Simulation summary

With r2SCAN+rVV10, we obtain for 4L-WSe₂ (AbA CaC AbA BcB) (sites lettered from the bottom, anions in capitals) (remark: not checked against measurements) a calculated energy gap of 1.29 eV.
Calculations on HfO₂ (polar orthorhombic, No. 29) doped with La and Ta on 12.5% and 12.5% of the cation sites respectively (stress-free, one quasi-random Hf24La4Ta4O64 cell, uniform polarization reversal with oxygen crossing the cation planes, through Pbcm) with HSE06 on r2SCAN+rVV10 geometries (remark: the polar phase is strongly distorted) yield a calculated energy gap (at the transition state) of 4.88 eV.
With HSE06 on r2SCAN+rVV10 geometries, we obtain for antipolar orthorhombic (Pbca) Hf0.75Zr0.25O2 with uncompensated vacancies on 4.69% of the O sites (stress-free, one quasi-random Hf24Zr8O61 cell) (remark: not checked against measurements) a calculated energy gap (counting any defect levels) of 1.84 eV.
Calculations on polar orthorhombic (Pca21) Hf0.5Zr0.5O2 with Gd on 3.12% of the cation sites, Ga on 3.12% of the cation sites and compensating vacancies on 1.56% of the O sites (stress-free, one quasi-random Hf15Zr15GdGaO63 cell, lowest unconstrained path found for polarization reversal in 32 formula units) with HSE06 on r2SCAN+rVV10 geometries (remark: 4f levels left out) yield a calculated energy gap (at the transition state) of 5.42 eV.
With HSE06 on r2SCAN+rVV10 geometries, we obtain for Ge-doped tetragonal ZrO₂ (P42/nmc) with 9.38% of the cation sites substituted (stress-free, one quasi-random Zr29Ge3O64 cell) (remark: not checked against measurements) a calculated energy gap (counting any defect levels) of 5.77 eV.
With HSE06 on r2SCAN+rVV10 geometries, we obtain for non-polar orthorhombic HfO₂ (space group Pbcn) doped with 6.25 cat.% Ti (clamped to the polar phase's (001) plane at -1% biaxial strain, in its own lowest orientation, one quasi-random Hf30Ti2O64 cell) (remark: not checked against measurements) a calculated energy gap (counting any defect levels) of 5.24 eV.
Calculations on the tetragonal (P42/nmc) phase of ZrO₂ doped with Ca on 3.12% of cation sites, with 1.56% of the O sites vacant for charge compensation (clamped to the polar phase's (111) plane at -3% biaxial strain, in its own lowest orientation, one quasi-random Zr31CaO63 cell) with HSE06 on r2SCAN+rVV10 geometries (remark: not checked against measurements; the tetragonal cell is distorted, and is tetragonal only on average) yield a calculated energy gap (counting any defect levels) of 5.53 eV.
Calculations on rutile-structured TiO₂ ((111) film clamped to the lattice of IrO2, space group C2/m) with DD-PBE0 on r2SCAN+rVV10 geometries (remark: not checked against measurements; its symmetry isn't settled) yield a calculated energy gap of 3.10 eV.
With HSE06 on r2SCAN+rVV10 geometries, we obtain for a 5-layer stack of WS2 in AbA CaC BcB CaC AcA stacking (sites lettered from the bottom, anions in capitals) (remark: not checked against measurements) a calculated energy gap of 1.68 eV.
With DFT-LDA, we obtain for Ca₂ZrO₄ in the Ruddlesden-Popper structure ((001) film at 0% biaxial strain, space group Pbca) (remark: not checked against measurements) a calculated energy gap of 3.94 eV.
Calculations on Zn-Nb co-doped wurtzite GaN with 25% Zn and 12.5% Nb on the cation sites (stress-free, one quasi-random Ga30Zn12Nb6N48 cell) with r2SCAN+rVV10 (remark: the same calculation in HSE06 missed its lab check) yield a calculated energy gap (counting any defect levels) of 1.08 eV.
Calculations on polar orthorhombic (Pca21) Hf0.5Zr0.5O2 with Ti on 12.5% of the cation sites (stress-free, one quasi-random Hf14Zr14Ti4O64 cell) with GGA-PBEsol (remark: not checked against measurements) yield a calculated energy gap (counting any defect levels) of 2.95 eV.